Calculated properties

Cs4HfTe4 in I-42m; r²SCAN+rVV10; 5p-projected electron count per Cs site in the occupied bands: 6.0; occupied Cs 5p band center relative to the valence band maximum: -8.25 eV; 5d-projected electron count per Hf site in the occupied bands: 2.8; 5s-projected electron count per Te site in the occupied bands: 1.8; occupied Te 5s band center relative to the valence band maximum: -9.55 eV; 5p-projected electron count per Te site in the occupied bands: 4.9